Computed values

According to SG4, Cd2GeSiAs4 [#82] (under 6 GPa pressure) has a theoretical smallest direct gap of 0.678 eV.
At the SG4 level, Ca3SeC3 [#187] (uniaxial [0001] strain of -2.25%) shows a theoretical smallest direct gap of 1.907 eV.
At the SevenNet-l3i5 (machine-learned potential) level, RbBrF2 [R-3m] (-1.5% biaxial strain in the (0001) plane) (remark: doubtful: it relaxed to a cell whose proportions differ from the given one's by over 8%) shows a lowest optical phonon at the zone centre (negative if imaginary) of 56.95 cm⁻¹.
At the DFT (PBEsol) level, Rb2AcYS4 [#10] shows a bulk modulus of 41 GPa.